First-principles data

r2SCAN meta-GGA run on FeCoNi6B4 [Amm2], pressure: 4 GPa finished: density of states within about 0.4 eV of the Fermi energy = 0.642 states/eV per atom, spin polarization P close to the Fermi level = -32.78 %, maximum site-projected spin moment = 2.670 μ_B
r2SCAN meta-GGA run on HfTi3Sn2 [P-3m1], P-3m1 atomic arrangement with 43% mixed pairs finished: density of states within about 0.4 eV of the Fermi energy = 0.757 states/eV per atom, energy difference ΔE with respect to the P-6m2 ordered configuration = -5.734 meV atom⁻¹
r2SCAN meta-GGA run on Ru3Ag2Ni7 [P3m1] finished: density of states within about 0.4 eV of the Fermi energy = 1.184 states/eV per atom, spin polarization P close to the Fermi level = -37.23 %, maximum site-projected spin moment = 0.813 μ_B
mBEEF run on MnCo2Al [P4/mmm] (remark: doubtful: the average over energy may be far from the value at the Fermi level itself, and can even change the other way) finished: density of states within about 0.4 eV of the Fermi energy = 0.620 states/eV per atom
DFT (PBEsol) run on Ti2HfTaC2N2 [C2/m] finished: density of states within about 0.4 eV of the Fermi energy = 0.333 states/eV per atom
SOGGA run on Mg2MoN3 [C2/c] finished: density of states within about 0.4 eV of the Fermi energy = 0.170 states/eV per atom
DFT (PBEsol) run on Cr2MoZn12 [I4/m] finished: density of states within about 0.4 eV of the Fermi energy = 0.502 states/eV per atom, spin polarization P close to the Fermi level = -12.01 %, maximum site-projected spin moment = 3.161 μ_B
DFT (PBEsol) run on NbMo2O6 [P42/mnm] finished: density of states within about 0.4 eV of the Fermi energy = 0.405 states/eV per atom
DFT-LDA run on InGa5P2Bi4 [P3m1] finished: density of states within about 0.4 eV of the Fermi energy = 0.191 states/eV per atom
DFT-LDA run on In2Al4N3P3 [Cm] (remark: doubtful) finished: density of states within about 0.4 eV of the Fermi energy = 0.041 states/eV per atom
DFT-LDA run on Zr5PtFe4 [P4/mmm], spin-unpolarized finished: density of states within about 0.4 eV of the Fermi energy = 0.782 states/eV per atom
BEEF-vdW run on Sc3CoRh2Pt6 [C2/m], (001) plane strained biaxially by -3.6% finished: density of states within about 0.4 eV of the Fermi energy = 0.811 states/eV per atom, spin polarization P close to the Fermi level = -15.84 %, maximum site-projected spin moment = 1.525 μ_B